First-principles data

Al3PAsSb (Cm, #8) by PET-OMat-S+D3(BJ) (machine-learned potential) -> ΔHf -0.3 eV/atom